Computed values

crystal	space group	case	method	remark	result
VCr2SeSTe4	-	neutral antisite vanadium on the Cr sublattice (6-fold site) in a sheet, 27 atoms per supercell	PBEsol	not the ground state; doubtful	out-of-plane distance between the outermost atoms 3.797 Å; average outward displacement of the defect's nearest neighbors 0.028 Å; largest atomic shift in the host crystal 0.120 Å
YZrCl2	-	neutral Y-on-Zr antisite in a sheet, 36-atom cell	PBE	-	out-of-plane distance between the outermost atoms 6.225 Å; average outward displacement of the defect's nearest neighbors 0.192 Å; largest atomic shift in the host crystal 0.195 Å
Ge2SSe	-	neutral Ge vacancy (V_Ge) (next to 1 S and 2 Se) in a sheet, 32 atoms per supercell	PBE	-	out-of-plane distance between the outermost atoms 2.702 Å; average outward displacement of the defect's nearest neighbors 0.181 Å; largest atomic shift in the host crystal 0.280 Å
LiOH	-	neutral H vacancy (V_H) in a sheet, 24 atoms per supercell	PBE	-	out-of-plane distance between the outermost atoms 3.630 Å; average outward displacement of the defect's nearest neighbors 0.158 Å; largest atomic shift in the host crystal 0.158 Å
SnCuO2	-	Ga substituting for Sn in a sheet, 25% Ga	PBE	-	out-of-plane distance between the outermost atoms 1.521 Å; avg. dopant–NN distance (4 neighbors) 1.913 Å; relative variation of the area per atom 3.408 %
TaMoS4	-	Sb substituting for Mo in a sheet, 16.7% Sb	PBEsol	-	out-of-plane distance between the outermost atoms 3.157 Å; avg. dopant–NN distance (6 neighbors) 2.585 Å; relative variation of the area per atom 1.395 %
La2C2IBr	-	neutral antisite Br on the I sublattice (Br_I) in a sheet, 24 atoms per supercell	PBEsol	-	out-of-plane distance between the outermost atoms 7.079 Å; average outward displacement of the defect's nearest neighbors -0.013 Å; largest atomic shift in the host crystal 0.018 Å
Bi2InSbTe6	-	neutral Bi vacancy (V_Bi) (site 1 of 2) in a sheet, 20 atoms per supercell	PBE	-	out-of-plane distance between the outermost atoms 7.732 Å; average outward displacement of the defect's nearest neighbors -0.016 Å; largest atomic shift in the host crystal 1.689 Å
niobium molybdenum sulfide NbMoS4	-	substitutional As impurity at the S site (As_S) (next to 2 Mo and 1 Nb) in a sheet, dopant: As, 4.17%	PBEsol	-	out-of-plane distance between the outermost atoms 3.409 Å; avg. dopant–NN distance (3 neighbors) 2.623 Å; relative variation of the area per atom -0.325 %
WSSe	-	neutral S vacancy in a sheet, 36-atom cell	PBEsol	-	out-of-plane distance between the outermost atoms 3.362 Å; average outward displacement of the defect's nearest neighbors -0.025 Å; largest atomic shift in the host crystal 0.095 Å
tungsten telluride WTe2	-	substitutional Ta impurity at the W site (Ta_W) in a sheet, dopant: Ta, 8.33%	PBEsol	-	out-of-plane distance between the outermost atoms 3.661 Å; avg. dopant–NN distance (6 neighbors) 2.751 Å; relative variation of the area per atom 0.551 %
Pt4SeS7	-	neutral antisite Se on the S sublattice (Se_S) (site 3 of 3) in a sheet, 36 atoms per supercell	PBE	-	out-of-plane distance between the outermost atoms 2.858 Å; average outward displacement of the defect's nearest neighbors 0.009 Å; largest atomic shift in the host crystal 0.038 Å
C	R-3m, rhombohedral	2D form, layer count 2	rVV10	doubtful: the cell's symmetry or starting geometry may have kept it from a lower structure	out-of-plane distance between the outermost atoms 3.607 Å; mean layer spacing 3.607 Å
BiScSeTe2	-	neutral Bi vacancy (V_Bi) in a sheet, 20 atoms per supercell	PBEsol	-	out-of-plane distance between the outermost atoms 7.085 Å; average outward displacement of the defect's nearest neighbors 0.011 Å; largest atomic shift in the host crystal 0.700 Å
tungsten selenide WSe2	-	substitutional Nb impurity at the W site (Nb_W) in a sheet, dopant: Nb, 14.3%	r²SCAN	-	out-of-plane distance between the outermost atoms 3.328 Å; avg. dopant–NN distance (6 neighbors) 2.582 Å; relative variation of the area per atom 1.547 %
SrH2	-	(001) film, about 14 Å thick, with Cl for the outermost H	PBEsol	-	out-of-plane distance between the outermost atoms 14.46 Å; dNN between a substituted site and the rest of the film 2.797 Å
BiSb3Se6	-	neutral Se vacancy (V_Se) (site 1 of 6) in a sheet, 20 atoms per supercell	PBEsol	-	out-of-plane distance between the outermost atoms 6.811 Å; average outward displacement of the defect's nearest neighbors -0.060 Å; largest atomic shift in the host crystal 0.146 Å
BN	-	neutral B vacancy in a sheet, under +1.6% of biaxial strain in its plane, 32-atom cell	PBEsol	-	out-of-plane distance between the outermost atoms 0.000 Å; average outward displacement of the defect's nearest neighbors 0.118 Å; largest atomic shift in the host crystal 0.118 Å
niobium sulfide NbS2	-	neutral antisite S on the Nb sublattice (S_Nb) in a sheet, 36 atoms per supercell	PBE	-	out-of-plane distance between the outermost atoms 3.392 Å; average outward displacement of the defect's nearest neighbors 0.125 Å; largest atomic shift in the host crystal 0.288 Å
Bi2Sb2Se3Te3	-	neutral Se vacancy (V_Se) (site 2 of 3) in a sheet, 20 atoms per supercell	PBEsol	-	out-of-plane distance between the outermost atoms 7.329 Å; average outward displacement of the defect's nearest neighbors -0.049 Å; largest atomic shift in the host crystal 0.103 Å
W2MoS5Se	-	neutral S vacancy (V_S) (site 3 of 5) in a sheet, 27 atoms per supercell	r²SCAN	-	out-of-plane distance between the outermost atoms 3.315 Å; average outward displacement of the defect's nearest neighbors -0.016 Å; largest atomic shift in the host crystal 0.069 Å